First-principles data

Task: estimate the DD-PBE0 on HSE06 geometries result for tin-site calcium in rutile SnO2 (charge +1, spin 3/2, about Cs symmetry, nucleus: Sn with 6 O at 1.99 to 2.15 Å, 2.15 Å from the atom with the most spin) (remark: the ground state is unsure; the isotropic part lacks core polarization).
Answer: isotropic component of the tin-119 hyperfine tensor 43.7 MHz and anisotropic ¹¹⁹Sn hyperfine coupling constant b (A∥ = a + 2b) 1.54 MHz